Simulation summary

Formula & Symmetry & System & Theory & ΔE_O* (HSE06) [eV] \\
\hline
orthorhombic La2Hg5Sn3 & Cmmm & (010) surface & the study of adsorption in HSE06 (starting from r²SCAN's structures) & 1.05 \\
orthorhombic ZnIn2SnN4 & Pmn21 & (110) surface & the study of adsorption in HSE06 (starting from r²SCAN+rVV10's structures) & 2.40 \\